Computed values

r²SCAN gives Rb3RhCl2F4 [C2/m] (remark: doubtful: the cell and its end members may not have kept one structure) a ΔE_mix vs. P-3m1 Rb3RhCl6 and P-3m1 Rb3RhF6 of 1.750 meV/atom.